DFT results

We ran hybrid DFT (HSE06) on C$_7$H$_4$EuO$_5$P [No. 33] and found that its calculated E$_g$^dir is 2.10 eV.
When CsRbSnTeS2 [C2/m] is calculated with r²SCAN+rVV10, the calculated E$_g$^dir is 2.18 eV and the calculated band gap including spin-orbit coupling is 1.98 eV.